Calculated properties

crystal & symmetry & case & functional & result & measured \\
\hline
Pb$_2$HfS$_4$ & Cmce, #64 & - & r2SCAN+rVV10 & density 6.88 g/cm³; energy above competing phases 100 meV/atom; cohesive energy 4.67 eV/atom & - \\
Li$_3$GaAl$_2$O$_6$ & P4$_3$2$_1$2, #96 & - & r2SCAN & density 3.13 g/cm³; energy above competing phases 16 meV/atom; cohesive energy 5.35 eV/atom & - \\
CsCu$_4$P$_2$ & R-3m, #166 & - & r2SCAN & density 5.90 g/cm³; energy above competing phases 12 meV/atom; cohesive energy 3.53 eV/atom; states at Fermi level 0.24 per eV per atom & - \\
Na3YF6 & Pmn21 & no spin & r2SCAN & density 3.36 g/cm³; cohesive energy 4.77 eV/atom & - \\
YFeRuB2 & Fdd2 & - & r2SCAN & density 6.66 g/cm³; energy above competing phases 89 meV/atom; cohesive energy 5.92 eV/atom; states at Fermi level 0.28 per eV per atom & - \\
K$_2$Al$_2$As$_2$O$_7$ & R-3m, #166 & - & r2SCAN & density 3.02 g/cm³; energy above competing phases 25 meV/atom; cohesive energy 4.96 eV/atom & - \\
KICl$_2$ & Pnnm, #58 & - & r2SCAN+rVV10 & density 2.83 g/cm³; energy above competing phases 38 meV/atom; cohesive energy 2.52 eV/atom & - \\
PbCuSeF & P4/nmm & - & r2SCAN+rVV10 & density 8.47 g/cm³; energy above competing phases 16 meV/atom; cohesive energy 3.89 eV/atom & - \\
NbO$_2$F & Cmmm, #65 & - & r2SCAN & density 3.55 g/cm³; cohesive energy 6.23 eV/atom & NbO2F (Pm-3m): density = 4 g/cm³ \\
CsI$_2$Br & R3m, #160 & - & r2SCAN+rVV10 & density 4.59 g/cm³; energy above competing phases 36 meV/atom; cohesive energy 2.32 eV/atom & - \\
GaAl & P4/nmm, #129 & - & PBEsol & density 4.77 g/cm³; states at Fermi level 0.38 per eV per atom & - \\
NaLaHgI$_6$ & P3, #143 & - & PBE & density 4.36 g/cm³; energy above competing phases 55 meV/atom; cohesive energy 2.51 eV/atom & - \\
MgPt$_2$Be & P4/mmm, #123 & - & r2SCAN & density 13.07 g/cm³; energy above competing phases 14 meV/atom; states at Fermi level 0.21 per eV per atom & - \\
Th$_7$In$_9$ & Amm2, #38 & - & PBE & density 9.71 g/cm³; energy above competing phases 23 meV/atom; cohesive energy 4.36 eV/atom; states at Fermi level 0.75 per eV per atom & - \\
SiN & P6$_3$/mmc, #194 & - & r2SCAN+rVV10 & density 3.02 g/cm³; cohesive energy 5.67 eV/atom & SiN (phase not stated): density = 3.17 g/cm³ (silicocyanogen, (Si2N2)x) \\
Zn(HCO$_2$)$_2$ & P2$_1$/c, #14 & - & r2SCAN & density 2.86 g/cm³; cohesive energy 4.70 eV/atom & - \\